{"formula": "a-InGaZnO₄ at a low density of 4.75 g/cm³", "case": "Zn atom (bonded to 4 O at 1.90 to 2.09 Å), defect-free, melt-quenched sample 2", "xc": "LAK on r2SCAN geometries", "remark": "such values missed their lab check; a learned potential made the glass", "zinc-67 quadrupolar coupling C_Q [MHz]": 23.0}